DFT results

HSE06 (partly with r²SCAN force constants) + T-matrix and Boltzmann transport run on 4H-carborundum (P63mc), Ti atom occupying a C lattice site, 4H, h-site C, charge +1, 1 unpaired electron, Ti relaxed away from the site like an interstitial beside a vacancy, without free-carrier scattering, averaged over crystal directions (remark: the same calculation in r2SCAN missed its lab check on dopants that give free carriers; the defect's scattering is probably a little low; leaves out scattering by the defect's spin or reorientation; from a small supercell, whose images affect the defect strongly) finished: lattice thermal conductivity at 300 K (1e17 defects/cm³) = 469 W/(m K), lattice thermal conductivity at 300 K (1e18 defects/cm³) = 449 W/(m K), lattice thermal conductivity at 300 K (1e19 defects/cm³) = 342 W/(m K), lattice thermal conductivity at 300 K (1e20 defects/cm³) = 171 W/(m K)